Calculations on Sr2MgPd4Bi3 (P-4m2) with r²SCAN+rVV10 yield a mass per unit volume of 8.62 g/cm^3.
With r2SCAN, we obtain for Cr₂NiPt₉ (P4/mmm) a mass per unit volume of 18.1 g/cm^3.
Calculations on Ba₄PbO₅ (I4) with r2SCAN yield a mass per unit volume of 6.73 g/cm^3.
Calculations on Ag₂Cr₂AsS₆ (C2/m) with r2SCAN yield a mass per unit volume of 4.32 g/cm^3.
With r2SCAN, we obtain for PdF3 (R-3c) a mass per unit volume of 5.26 g/cm^3.
With r2SCAN, we obtain for Sn2(PO4)2(SO4) (Cc) a mass per unit volume of 3.68 g/cm^3.
Calculations on BaHgSnS4 (Ama2) with r²SCAN+rVV10 yield a mass per unit volume of 4.97 g/cm^3. In the lab, BaHgSnS4 (β, orthorhombic) shows a density of 4.96 g/cm³ (directly measured density).
Calculations on NiFe₂Ti₃(PO₄)₆ (P1) with r²SCAN+U yield a mass per unit volume of 3.36 g/cm^3.
With r²SCAN+U+rVV10, we obtain for fresnoite-type (NH₄)₂V₃O₈ a mass per unit volume of 2.46 g/cm^3.
Calculations on Ba4CaTi5O15 (P4/mmm) with r2SCAN yield a mass per unit volume of 5.69 g/cm^3.
Calculations on LaPd₂Bi (Pmmn) with r2SCAN yield a mass per unit volume of 10.1 g/cm^3.
Calculations on Ba₂Au₆Sn₃ (P6̄2m) with r2SCAN (remark: elastically unstable) yield a mass per unit volume of 10.3 g/cm^3.
With r2SCAN, we obtain for Ag3Sc(PO4)2 (C2/m) a mass per unit volume of 5.24 g/cm^3.
With r²SCAN+rVV10, we obtain for KAg₂PSe₄ (I4̄2m) a mass per unit volume of 4.93 g/cm^3.
With r2SCAN, we obtain for Y₁₀Ga₃Si₃ (P6̄2m) a mass per unit volume of 4.79 g/cm^3.
Calculations on Ag₂Zr(SeO₃)₂F₂ (Cmce) with r2SCAN yield a mass per unit volume of 5.43 g/cm^3.
Calculations on PuNiGa (P6̄2m) with r2SCAN yield a mass per unit volume of 11.7 g/cm^3.
With r2SCAN, we obtain for CaMg₅ (Cmmm) a mass per unit volume of 1.76 g/cm^3.
Calculations on Sr₃MnTa₂O₉ (P3̄m1) with r²SCAN+U yield a mass per unit volume of 6.86 g/cm^3.
Calculations on Sc₃Si (P4₂/n) with r2SCAN yield a mass per unit volume of 3.14 g/cm^3.
With r2SCAN, we obtain for Sr₂IrPt₃Sb₄ (P4̄m2) a mass per unit volume of 10.3 g/cm^3.
With r2SCAN, we obtain for La₂RhPd₃Sb₄ (P4̄m2) a mass per unit volume of 8.67 g/cm^3.
Calculations on EuAgTiO4 (Pbcm) with r2SCAN yield a mass per unit volume of 6.87 g/cm^3.
With r²SCAN+rVV10, we obtain for Sb2Se3 (R-3c) a mass per unit volume of 5.36 g/cm^3. When Sb2Se3 (Pnma) is measured, the density is 5.81 g/cm³ (300 K).
With r2SCAN, we obtain for In₂ZrF₁₁ (Ibam) a mass per unit volume of 4.46 g/cm^3.
With r²SCAN+rVV10, we obtain for CaYAgTeSe₂ (Cmcm) (remark: elastically unstable) a mass per unit volume of 5.47 g/cm^3.
With r²SCAN+rVV10, we obtain for BaAgVS4 (P21/m) a mass per unit volume of 4.26 g/cm^3.
Calculations on Ti₂O₂(PO₄) (C2/m) with r²SCAN+U yield a mass per unit volume of 2.14 g/cm^3.
With r2SCAN, we obtain for Sc₂ZrGa₃ (Cmmm) a mass per unit volume of 5.77 g/cm^3.
With r2SCAN, we obtain for LiTaO₃ (Cmcm) a mass per unit volume of 7.24 g/cm^3. As measured, LiTaO3 (R3c) has a density of 7.43 g/cm³.
Calculations on La₂Rh₃CuGa₄ (P4̄m2) with r2SCAN yield a mass per unit volume of 8.22 g/cm^3.
With r2SCAN, we obtain for Ca₂Pt₄Ge₃As (P4̄m2) a mass per unit volume of 10.1 g/cm^3.